First-principles data

binary-encounter-Bethe (BEB) theory on Hartree-Fock orbitals with an ωB97M-V threshold gives gaseous C2H2 (name: acetylene) (remark: not checked against measurements) a total electron-impact ionization cross section at 100 eV of 4.29 Å², a total electron-impact ionization cross section at 200 eV of 3.37 Å², a total electron-impact ionization cross section at 500 eV of 1.96 Å² and a total electron-impact ionization cross section at 1000 eV of 1.19 Å².

LDA gives antipolar orthorhombic (Pbca) ZrO2 with Ti on 6.25% of the cation sites (clamped to the polar phase's (001) plane at -3% biaxial strain, in its own lowest orientation, one quasi-random Zr30Ti2O64 cell) (remark: not checked against measurements) a theoretical electronic band gap (counting any defect levels) of 3.09 eV.

RPBE//rev-vdW-DF2 gives CH3C(CH2)CHC(CH2)CH2 on the (10-15) surface of ruthenium (remark: the same calculation in rev-vdW-DF2 missed its lab check) a formation energy relative to CH4(g) and H2(g) of 6.39 eV.

ωB97M-V//ωB97X-D3(BJ) predicts that O atom loss from gas-phase CrOCl4⁻ to give CrCl4⁻ (remark: not checked against measurements; far from the other functionals) has a 0 K dissociation energy of 2.80 eV.

r2SCAN gives an In atom (bonded to 5 O at 2.10 to 2.23 Å) in amorphous phase of In-Ga-Zn-O with 2:1:1 cation stoichiometry (no defects, quench #1) (remark: such values missed their lab check, which had only other elements; a learned potential made the glass; the sign means little, as η is near 1) a nuclear quadrupole interaction constant C_Q(¹¹⁵In) of 43 MHz and an asymmetry parameter η of the electric field gradient tensor of 0.98.

r2SCAN+rVV10//rev-vdW-DF2 gives the reaction IrCp(CO)2* → Ir(CO)2* + (Cp)* on Ir(111) (remark: this method puts whole depositions too far uphill) an energy change of the surface reaction, each species adsorbed on its own of -0.23 eV.

ωB97M-V//ωB97X-D3(BJ) predicts that the gas-phase dissociative electron attachment e⁻ + SeMe(SH) → Se(SH)⁻ + CH3 (remark: not checked against measurements) has a thermochemical onset at 0 K of 0.46 eV.

transition-state theory on CCSD(T)//PBE0-D3(BJ) gives the gas-phase reaction V(OMe)4 → VH(OMe)3 + HCHO (remark: not checked against measurements; the saddle lies below the separated products) a decadic logarithm of k∞ in s⁻¹ at a temperature of 200 °C of -11.0, a decadic logarithm of k∞ in s⁻¹ at a temperature of 300 °C of -6.6 and a decadic logarithm of k∞ in s⁻¹ at a temperature of 400 °C of -3.5.

transition-state theory on r2SCAN+rVV10 gives the reaction GeH4(g) → GeH3* + H* (dissociative adsorption) at the two atoms of one dimer (bare Si and bare Si) on clean Si(001)-(2×1) under +1.5% biaxial strain (2.44 nm² surface cell) (remark: this method missed its lab check on barriers) a log10 k (s⁻¹) for barrier crossing from the adsorbed state, 800 °C of 10.9 and a log10 k (s⁻¹) for barrier crossing from the adsorbed state, 1000 °C of 11.1.

HSE06 (relaxed in HSE06) gives nitrogen incorporated in place of oxygen in an amorphous oxide of In, Ga and Zn in the atomic ratio 4:1:1 (nearest neighbors of the original O atom: Ga (1.98 Å), Zn (2.05 Å), In (2.11 Å), In (2.21 Å)) (remark: a learned potential made the glass; not checked against measurements, and a related check on crystals missed; the RPA puts such levels lower in energy; one site in one model; may include the glass's own relaxation; includes a lasting rearrangement of the glass) an E_CBM - E(1+/1-) of 0.55 eV.

HSE06 predicts that the Cu_i-C_O complex in monoclinic hafnia (space group P21/c) (minimum-energy configuration at every charge state) (remark: not checked against measurements) has a relaxation volume in charge state 0 of 10.7 Å^3.

r2SCAN+rVV10 gives a w-AlN(0001) capacitor (Pt(111) electrodes, shorted, V = 0) (monodomain ferroelectric 10 cation layers thick, fcc Pt constrained to its in-plane lattice, abrupt interfaces) (remark: not checked against measurements; an electrode reconstructed) an out-of-plane electric field E_film (negative if opposed to the polarization P) of 0.2 MV/cm.

r2SCAN+rVV10 gives the reaction H* + H* → H2(g) (recombinative desorption) at two top atoms that surface each other across a trough (Ga-H and N-H) on otherwise bare GaN(10-10) (1.32 nm² surface cell) (remark: not checked against measurements) a reaction energy to the separated products of 1.44 eV, a ΔE_rxn (adsorbed products, before desorption) of 1.28 eV and an E_des (product) of 0.17 eV.

PBE0-D3(BJ)//ωB97X-D3(BJ) gives the gas-phase dissociation MgBr(OH) → Mg(OH) + Br (remark: not checked against measurements) a ΔE_diss(0 K) of 4.08 eV.

ωB97M-V//ωB97X-D3(BJ) gives the gas-phase reaction Ru(chd)(CO)2 + Si(CH3)(OSiH3)3 → Ru(Si(OSiH3)3)(CH3)(chd)(CO)2 (second reactant: a molecular model of a methyl; surface modeled: a low-k organosilicate; chd: 1,3-cyclohexadiene) (remark: not checked against measurements) an enthalpy change from reactants to products at 298 K of -15.1 kJ mol⁻¹, a reaction free energy ΔG at 100 °C and 1 bar of 63.3 kJ mol⁻¹, a reaction free energy ΔG at 200 °C and 1 bar of 84.6 kJ mol⁻¹, a reaction free energy ΔG at 300 °C and 1 bar of 105.8 kJ mol⁻¹ and a reaction free energy ΔG at 400 °C and 1 bar of 126.9 kJ mol⁻¹.

RPBE//rev-vdW-DF2 gives the reaction Rh(EtCp)* + O* → Rh* + cyclo[C(CH2CH3)(O)CHCHCHCH]* on Rh(211) (remark: this method puts whole depositions too far uphill) an energy change of the surface reaction, each species adsorbed on its own of 1.20 eV.

rev-vdW-DF2 gives solid Co(C12H13)2 (C12H13 has SMILES Cc1cc2c(C)ccc(C)[c-]2c1) (molecular crystal, space group P-1, Z = 1 in the primitive cell) a mean distance between bonded cobalt and carbon atoms of 2.100 Å, a closest intermolecular H···H contact of 2.05 Å, a minimum intermolecular C–H distance of 2.64 Å and a closest intermolecular C···C contact of 3.38 Å.

rev-vdW-DF2 predicts that AlH3I adsorbed on θ-CuAl2(001) with Al termination has a shortest Al-Cu distance (adsorbate Al, surface Cu) of 2.50 Å, a shortest adsorbate-surface Al-Al bond length of 2.74 Å, a shortest H-Al distance (adsorbate H, surface Al) of 1.75 Å, a shortest I-Al distance (adsorbate I, surface Al) of 2.98 Å, a longest aluminum-hydrogen bond length in the adsorbate of 1.78 Å and a length of the Al–I bond in the adsorbed state of 2.67 Å.

r2SCAN gives Cl on Si's site in CoSi (space group P213) a defect relaxation volume (216-site supercell) of 7.0 Å^3, a nearest defect atom–Co distance of 2.16 Å, a distance of the Cl defect atom from the centre of its site of 0.28 Å and a net atomic charge of the Cl defect atom from Bader analysis of -0.56 e.

HSE06 on r2SCAN geometries predicts that an O atom (bonded to 1 Ga and 2 Zn; 3.29 Å from the defect) at an O vacancy holding two H (charge +2; as one H on metal and a hydroxyl; the missing O was bonded to 4 Zn; nearest metals Zn at 2.1 Å, Zn at 2.2 Å, Zn at 2.3 Å, Zn at 2.8 Å and Zn at 3.7 Å) in amorphous gallium zinc oxide with an atomic Ga:Zn ratio of 1:5 (remark: such values missed their lab check; a learned potential made the glass) has a ¹⁷O QCC (C_Q) of 6.05 MHz.

r2SCAN+rVV10 gives an O atom (in C2H3O2; bonded to C, and to Zr of the surface) of reacted acetic acid (split into C2H3O2 (on Zr) and H (on O)) on hydroxyl-covered monoclinic ZrO2(-111) with a bridging OH density of 4.5 × 10¹⁴ cm⁻² (θ = 0.75 nm⁻²) (remark: other products may be lower) an interatomic distance between bonded O and C atoms of 1.28 Å, an interatomic distance of the O-Zr bond (adsorbate to substrate) of 2.18 Å and a Δz above the uppermost heavy atom of the adsorbate-free surface of 0.5 Å.

RPBE predicts that niobium nitride (space group Fm-3m) (under (001)[110] shear, all other stress components relaxed) (remark: in r2SCAN the structure is unstable, or nearly so, even before it's strained) has a τ_true(γ = 17.5%) of 10.3 GPa, a τ_true(γ = 21%) of 11.9 GPa, a τ_true(γ = 24.5%) of 14.2 GPa, a τ_true(γ = 28%) of 16.9 GPa, a τ_true(γ = 31.5%) of 20.1 GPa and a τ_true(γ = 35%) of 23.2 GPa.

HSE06 on r2SCAN geometries gives an In atom (with a share of the trapped electrons; neighbours O at 2.15 and 2.28 Å; nearest metal In at 3.42 Å; 3.87 Å from the defect) at an O vacancy holding one H (charge -1; as H on metal; the missing O was bonded to 1 Ga and 2 Zn; nearest metals Ga at 1.8 Å, Zn at 2.3 Å, Zn at 2.7 Å, In at 3.1 Å and Ga at 3.8 Å) in underdense amorphous InGaZnO4 of density 4.75 g/cm³ (remark: such values missed their lab check, which had only other elements; a learned potential made the glass; metals trap two of the electrons, and in HSE06 such forms are almost never as stable as charge +1; the sign means little, as η is near 1) a nuclear quadrupole interaction constant C_Q(¹¹⁵In) of 392 MHz and an asymmetry parameter η of the electric field gradient tensor of 0.91.

scalar-relativistic Hartree-Fock gives the isolated neutral Cs–Os diatomic system (lowest-lying state found, measured from the free-atom dissociation limit) (remark: not checked against measurements) a potential energy of interaction with the atoms 0.4 Å apart of 8804.2 eV, a potential energy of interaction with the atoms 0.45 Å apart of 6120.1 eV, a potential energy of interaction with the atoms 0.5 Å apart of 4411.1 eV, a potential energy of interaction with the atoms 0.6 Å apart of 2459.0 eV, a potential energy of interaction with the atoms 0.7 Å apart of 1426.9 eV and a potential energy of interaction with the atoms 0.8 Å apart of 853.9 eV.

PBE0-D3(BJ)//ωB97X-D3(BJ) predicts that gaseous Ni(O)H (name: hydridooxonickel) (remark: a ground state's spin is unsure) has an electronic energy of the doublet relative to the quartet of 0.17 eV.

r2SCAN+rVV10 with HSE06 band edges gives Li on Ge's site in alpha-GeSe (space group Pnma) (with the pure elements as reservoirs) (remark: not checked against measurements) a defect formation energy at mid-gap of -1.76 eV and a ground-state defect charge for EF − EV = Eg/2 of -1 e.

HISS gives amorphous indium zinc oxide (In:Zn = 1:1 in atomic ratio) with interstitial hydrogen (mean across sites) (remark: a learned potential made the glass; not checked against measurements; some of its traps are shallow in r2SCAN, and may ionise in a larger cell) a ΔE(hydride → OH beside 2 trapped e⁻, q = -1) of -0.35 eV.

scalar-relativistic LDA gives an isolated pair of neutral Nb and Ba atoms (lowest electronic state found, head-on collision, by centre-of-mass energy) (remark: not checked against measurements) a turning-point distance for a collision energy of 1 eV of 1.997 Å, a turning-point distance for a collision energy of 3 eV of 1.907 Å, a turning-point distance for a collision energy of 10 eV of 1.737 Å, a turning-point distance for a collision energy of 30 eV of 1.518 Å, a turning-point distance for a collision energy of 100 eV of 1.238 Å and a turning-point distance for a collision energy of 300 eV of 0.971 Å.

ωB97M-V//ωB97X-D3(BJ) gives gaseous BCl(NH2)⁻ (anion of: amidochloroboron) a multiplicity of the most stable spin state of 1.

HSE06 on r2SCAN geometries gives an O atom (bonded to 3 In and 1 Zn; 3.77 Å from the defect) at an O vacancy (charge +2; the missing O was bonded to 3 In; nearest metals In at 2.2 Å, In at 2.2 Å, In at 2.7 Å, In at 3.4 Å and In at 3.6 Å) in amorphous phase of In-Ga-Zn-O with 3:1:1 cation stoichiometry (remark: such values missed their lab check; a learned potential made the glass; includes a lasting rearrangement of the glass) a ¹⁷O QCC (C_Q) of -0.83 MHz.

optB88-vdW//rev-vdW-DF2 gives the reaction SiBr3* → SiBr2* + Br* on Si-terminated tetragonal MoSi2(112) (remark: the same calculation in rev-vdW-DF2 missed its lab check; the saddle has no imaginary mode on a rigid slab; the saddle is mainly another motion than the bond's breaking) an activation barrier relative to the adsorbed reactant of 0.22 eV.

DD-r2SCAN predicts that Au_Si in 4H-silicon carbide (at a hexagonal (h) Si lattice site, total spin moment 1 μB in the -2 charge state and 0 μB in the -3 charge state) (remark: such values missed their lab check) has a vertical emission energy for radiative electron capture at charge state -2 of 0.40 eV, a vertical photoionization energy for electron emission from charge state -3 of 0.92 eV, a vertical luminescence energy for valence-band hole capture, initial defect charge -3 of 2.58 eV and a vertical photoionization energy for hole emission from charge state -2 of 3.10 eV.